formula & symmetry & method & remark & energy relative to the composition-weighted average of Sr2SnZrO6 and Mg2SnZrO6 in their I4/m forms [meV atom⁻¹] \\
\hline
ZrSnMgSrO6 & I-4, No. 82 & DFT (PBE) & doubtful: it includes the strain energy of another functional's geometry & -17.66 \\